Calculated properties

Formula  Symmetry  System  Theory  Remark  Bader charge of the Fe atom (defect charge +2) [e]  Bader charge of the Fe atom (defect charge 0) [e]
HZO (HfZrO4)  #4  iron interstitial defect (Fe_i), an ordered alloy  r2SCAN meta-GGA  this charge state isn't settled  1.16  0.62